Simulation summary

r2SCAN+rVV10 gives ordered BeBr0.5Cl1.5 (space group Cm) (remark: doubtful: it includes the strain energy of another functional's geometry) a ΔH_f of -1.59 eV/atom.
LDA predicts that a 2D sheet of MoSeTe (space group Cm) (2 monolayers) (remark: doubtful) has an electron affinity χ of 4.07 eV.